Calculated properties

## monoclinic NaLaZn2O4 (P21/c, #14)
DFT-r2SCAN results
formation energy per atom: -2.23 eV atom⁻¹

## orthorhombic SnGeO4 (Cmmm, #65)
DFT-r2SCAN results
formation energy per atom: -1.79 eV atom⁻¹

## cubic PdCuBe4 (F-43m, #216)
DFT-r2SCAN results
formation energy per atom: -0.30 eV atom⁻¹

## tetragonal TaMo3 (P4/mmm, #123)
DFT-r2SCAN results
formation energy per atom: -0.13 eV atom⁻¹

## V3SbO10 (Pc)
r2SCAN+rVV10 results
formation energy per atom: -2.25 eV atom⁻¹

## trigonal V2CCl2 (P-3m1, #164)
DFT-r2SCAN results
formation energy per atom: -1.10 eV atom⁻¹

## Ni3CoO4 (Pm-3m)
r2SCAN+U results
formation energy per atom: -1.23 eV atom⁻¹

## PaRuSiP7 (P-3)
DFT-r2SCAN results
formation energy per atom: -0.47 eV atom⁻¹

## tetragonal CsBa2Pd2Si15 (I41md, #109), nonmagnetic calculation
DFT-r2SCAN results
formation energy per atom: -0.21 eV atom⁻¹

## monoclinic Cs3Cu5O4 (C2/m, #12)
r2SCAN+U results
formation energy per atom: -0.97 eV atom⁻¹

## KBa2CrNbReO9 (P63/mmc)
DFT-r2SCAN results
formation energy per atom: -2.63 eV atom⁻¹

## Ca6HfS8 (Fm-3m)
DFT-HSE06 results
formation energy per atom: -2.23 eV atom⁻¹

## cubic TlAlF6 (Fm-3m, #225)
DFT-r2SCAN results
formation energy per atom: -2.88 eV atom⁻¹

## rhombohedral GeSbPSe (R3m, #160)
r2SCAN+rVV10 results
formation energy per atom: -0.08 eV atom⁻¹

## layered LiNbO2
DFT-r2SCAN results
formation energy per atom: -2.61 eV atom⁻¹

## monoclinic HfZrCu2 (Cm, #8)
DFT-r2SCAN results
formation energy per atom: -0.14 eV atom⁻¹

## rhombohedral Pt3Se4 (R-3m, #166)
vdW-DF-cx results
formation energy per atom: -0.33 eV atom⁻¹

## orthorhombic KAuS (Cmcm, #63)
r2SCAN+rVV10 results
formation energy per atom: -0.77 eV atom⁻¹

## rhombohedral ScAlCO (R-3m, #166)
r2SCAN+rVV10 results
formation energy per atom: -1.95 eV atom⁻¹

## hexagonal Mn2OsN (P-6m2, #187)
DFT-r2SCAN results
formation energy per atom: -0.22 eV atom⁻¹

## monoclinic ZrTi3O8 (P2/c, #13)
DFT-HSE06 results
formation energy per atom: -3.28 eV atom⁻¹

## trigonal Ra6BaPt2Te2 (P-3m1, #164), nonmagnetic calculation
r2SCAN+rVV10 results
formation energy per atom: -1.02 eV atom⁻¹

## As2Se2S (P21)
r2SCAN+rVV10 results
formation energy per atom: -0.13 eV atom⁻¹

## tetragonal NiRhIn2 (P4/mmm, #123)
r2SCAN+rVV10 results
formation energy per atom: -0.32 eV atom⁻¹